Simulation summary

Crystal  Symmetry  Case  Method  Mean distance to the nearest neighbour [Å]  Mean distance from the P site to its 4 nearest neighbours [Å]
Cd2 Cl1 P1  P3m1, no. 156  lattice fixed to that of Cd2AsCl  GGA-PBE  2.602  2.576